| Crystal | System | Theory | O-La separation at the saddle point (bond formed in the reaction) [angstrom] | H-Cl separation at the saddle point (bond formed in the reaction) [angstrom] | H-O separation at the saddle point (bond broken in the reaction) [angstrom] | Cl-La separation at the saddle point (bond broken in the reaction) [angstrom] | Lower limit of the imaginary vibrational frequency at the transition state [cm^-1] |
|---|---|---|---|---|---|---|---|
| LaCl<sub>3</sub> surface with (10-10) orientation | ligand transfer Cl* + Hhfac → hfac* + HCl, which hands hfac to a top La atom (originally bonded to 8 Cl), surface unit cell of 1.96 nm² | r2SCAN+rVV10 | 2.36 | 1.30 | 1.77 | 3.81 | 24 |